First-principles data

compound, symmetry, system, theory, V/N [Å³ per atom]
ordered YSc0.5Al0.5N2, R-3m, (10-10) plane strained biaxially by +1.5%, DFT (PBE), 12.6